formula; system; functional; remark; stable charge state across the band gap of monolayer WSe2 [e]
O dangling bond (backed by one Hf) with added H near the interface of amorphous HfO2 on monolayer WSe2; within non-crystalline HfO2, 1.3 Å from interface no. 1; HSE06+D3(BJ); "one site in one model; shallow levels aren't counted; a lower structure may be missing"; 0.00